With DFT-PBEsol, we obtain for SrBaCs2Cl6 in P4/m, #83 a bulk modulus of 20 GPa.
Calculations on AlAuCu6 in P-6m2, #187 with DFT-PBEsol yield a bulk modulus of 161 GPa.
With DFT-PBEsol, we obtain for cerium oxytelluride in P-3m1, #164 a bulk modulus of 93 GPa.
Calculations on TaSiC2 in Pmn2_1, #31 with MACE-MPA-0 (machine-learned potential) yield a bulk modulus of 146 GPa.
Calculations on KInS in Pnma with DFT-HSE06 yield a bulk modulus of 31 GPa.
Calculations on SrAg2SnSi in I4mm with PET-OMAD-S (machine-learned potential) yield a bulk modulus of 66 GPa.
With PET-OMAD-S (machine-learned potential), we obtain for GaAl4As3Bi2 in R3m, #160 a bulk modulus of 53 GPa.
With PET-OMAD-S (machine-learned potential), we obtain for VWTaC3 in R3, #146 a bulk modulus of 304 GPa.
With PET-OMat-S (machine-learned potential), we obtain for V2CuAgO4 in P-6m2, #187 (remark: doubtful: it relaxed to a cell whose proportions differ from the given one's by over 8%) a bulk modulus of 137 GPa.
Calculations on CdNa2SiSe4 in I-42m, #121 with DFT-PBEsol yield a bulk modulus of 30 GPa.
With PET-OMat-S (machine-learned potential), we obtain for Zn2Pd3PtSi4 in C2 a bulk modulus of 122 GPa.
With DFT-PBEsol, we obtain for AuNi5 in P4/mmm, #123 a bulk modulus of 214 GPa.
With DFT-PBEsol, we obtain for Lu2TeH4 in R-3m, #166 a bulk modulus of 86 GPa.
With DFT-PBEsol, we obtain for Mo4AlC2As in P-6m2 a bulk modulus of 209 GPa.
With MACE-MPA-0 (machine-learned potential), we obtain for Mo2W2NbC5 in P3m1, #156 a bulk modulus of 404 GPa.
Calculations on Al3Ga2CuMg3 in P-62m, #189 with SevenNet-0 (machine-learned potential) yield a bulk modulus of 63 GPa.
With DFT-PBEsol, we obtain for RuW2Mo3 in P4/mmm, #123 a bulk modulus of 296 GPa.
Calculations on ZnSiN2 in I-42d with PET-OMAD-S (machine-learned potential) yield a bulk modulus of 202 GPa.
With SevenNet-l3i5 (machine-learned potential), we obtain for Al2Y6C in Fm-3m, #225 a bulk modulus of 55 GPa.
Calculations on CsRbKSb in F-43m with DFT-r2SCAN yield a bulk modulus of 14 GPa.
Calculations on Hg5S2Se2Te in I-4m2, #119 with DFT-PBEsol yield a bulk modulus of 52 GPa.
Calculations on CuY2Mg in P4mm, #99 with DFT-PBEsol yield a bulk modulus of 49 GPa.
With PET-MAD-S 1.6 (machine-learned potential), we obtain for ordered Sc0.6Al0.4N in C2/m, #12 a bulk modulus of 212 GPa.
Calculations on Al3IrTa2 in P6_3/mmc, #194 with SevenNet-l3i5 (machine-learned potential) yield a bulk modulus of 184 GPa.